Simulation summary

- Cd3PbSSeTe2 (space group Fmmm): r²SCAN average distance from Cd to its 6 nearest neighbors 2.962 Å
- FePd₂Cu (space group I4/mmm), (100) face, 3.9 Å film: HISS (remark: doubtful: it includes the strain energy of another functional's geometry) surface formation energy 1.41 J/m²
- Ti₄Si₂CN (space group P3̄m1), germanium substitutional on silicon (GeSi), 1 in 8: DFT-LDA electronic density of states near the Fermi level (within about 0.4 eV) 0.427 states/eV per atom
- PuPb₂ (space group I4₁/amd): r²SCAN electronic density of states near the Fermi level (within about 0.4 eV) 1.236 states/eV per atom, near-EF spin polarization 58.82 %, maximum local spin moment 5.253 Bohr magnetons
- EuFe₂P₂ (space group I4/mmm), (101) face, 7.1 Å film: GGA-PBEsol ⟨dNN⟩ 2.316 Å, separation of the film's two opposite outermost atomic planes 6.069 Å, shortest nearest-neighbor distance 2.129 Å
- Ca4Ag3Bi (space group R-3m): HSE calculated E_gap 0.00 eV
- SrCuPtGe2 (space group I-4m2), (100) surface, 12.9 Å film: GGA-PBEsol WF 3.83 eV
- ZnAlAsS (space group R3m), (112̄0) face, 5.9 Å film: HISS electron affinity 4.15 eV